mBEEF predicts that C34H20F4O2 (P-1) (at 4.5 GPa) (remark: doubtful) has a directional harmonic mean hole mass ⟨1/mh*⟩⁻¹ of 1.595 m0. HSE06+D3(BJ) predicts that C₄H₅F₂NO₂ (P2₁/c) (at 3 GPa) (remark: doubtful) has a directional harmonic mean hole mass ⟨1/mh*⟩⁻¹ of 7.207 m0. r2SCAN gives GaAl₂P₂As (P3m1) a directional harmonic mean hole mass ⟨1/mh*⟩⁻¹ of 0.274 m0. optB88-vdW gives marcasite FeS2 (Pnnm) (+2.4% uniaxial strain along [010]) (remark: doubtful) a directional harmonic mean hole mass ⟨1/mh*⟩⁻¹ of 0.884 m0. PBEsol gives LiAuH₂S₂ (Pm) (at 6 GPa) a directional harmonic mean hole mass ⟨1/mh*⟩⁻¹ of 0.289 m0. r2SCAN predicts that Al₅As₃Se₃ (Pmm2) has a directional harmonic mean hole mass ⟨1/mh*⟩⁻¹ of 0.985 m0. PBEsol gives barium zirconium titanium oxide (Ba₃ZrTi₂O₉) (Amm2) (-0.5% biaxial strain in the (001) plane) (remark: doubtful) a directional harmonic mean hole mass ⟨1/mh*⟩⁻¹ of 1.349 m0. PBEsol predicts that Hg₃PI₃ (Pm) (on the lattice of Hg3AsI3) has a directional harmonic mean hole mass ⟨1/mh*⟩⁻¹ of 0.258 m0, a G_VRH of 6.36 GPa, an isotropic Young's modulus in the Voigt–Reuss–Hill (VRH) scheme of 16.46 GPa, a Poisson's ratio (Hill) of 0.293 and a longitudinal wave speed cL in a polycrystal of 1.817 km s⁻¹. PBEsol predicts that BaGeTeO6 (P-6c2) has a directional harmonic mean hole mass ⟨1/mh*⟩⁻¹ of 1.683 m0. r2SCAN+D4 predicts that CCl₃F₃Si (C2/m) (at 1 GPa) (remark: doubtful) has a directional harmonic mean hole mass ⟨1/mh*⟩⁻¹ of 2.294 m0. PBEsol predicts that MgMnTeO₆ (P312) (at 6 GPa) (remark: not the ground state) has a directional harmonic mean hole mass ⟨1/mh*⟩⁻¹ of 2.800 m0, a maximum atom-resolved spin moment of 2.626 Bohr magnetons, an E_MCA (positive: easy axis, negative: easy plane) of 0.014 meV atom⁻¹, a MAE per unit volume (positive for easy-axis anisotropy) of 0.219 MJ/m³ and an orbital contribution to the magnetic moment of the most magnetic element of -0.020 Bohr magnetons. HSE06 predicts that GeH₂F₂ (C2/m) (remark: doubtful) has a directional harmonic mean hole mass ⟨1/mh*⟩⁻¹ of 2.162 m0.